Formula, System, Method, Remark, Free energy of the pre-reaction complex with respect to the isolated reactants at 25 °C [kJ mol⁻¹], "ΔG_TS1 relative to the sum of the isolated reactants (Si–F bond making, T = 25 °C) [kJ mol⁻¹]", Free energy of intermediate 1 (adduct) at 25 °C with respect to the separated reactants [kJ mol⁻¹], ΔG(separated reactants → adduct Int2) at 25 °C [kJ mol⁻¹], Free energy of the hydrogen-transfer transition state TS2 with respect to the isolated reactants at 25 °C [kJ mol⁻¹], Relative free energy ΔG of the adduct INT3 at 25 °C with the separated reactants as reference [kJ mol⁻¹]
the aqueous cleavage of the Si-N bond of Si(NHSiH3)2F-NHSiH3 (a cluster model of silicon nitride) by HF with H3O⁺, "3 further explicit waters, etchant at 1 mol/L, its parts already together, associative path", PBE0-D3(BJ)/SMD//B3LYP-D4, this method missed its lab check, 19.0, 36.0, -5.8, -7.0, -6.8, -16.8